First-principles data

r2SCAN+rVV10 predicts that a substitutional Pb impurity at the Sn site (PbSn) in TaSnS₃Se (P3m1) (1/4 substitution) has a DOS near E_F (about ±0.4 eV) of 0.308 states/eV per atom.